First-principles data

trigonal GaBP2 (P3m1), (0001) in-plane biaxial strain of +2% / GGA-PBEsol / Voigt–Reuss–Hill shear modulus: 76.55 GPa / polycrystalline Young's modulus (Hill): 182.2 GPa / elastic constant C11: 191.5 GPa / elastic constant C12: 41.14 GPa / elastic constant C13: 34.40 GPa
rhombohedral ScPt (R-3m) / LDA / DOS near EF (about ±0.4 eV): 0.644 states/eV per atom